Calculated properties

crystal  symmetry  method  cell volume per atom [Å³ per atom]
Li$_{2}$BaSrAs$_{2}$  P$\bar{3}$m1  r2SCAN meta-GGA  25.4
Ti$_{5}$HfN$_{6}$  P$\bar{3}$m1  HSE06 hybrid DFT  9.7
TiAgAl2  P-6m2  LAK  16.9
ScZrMn$_{4}$  F$\bar{4}$3m  GGA-PBEsol  13.6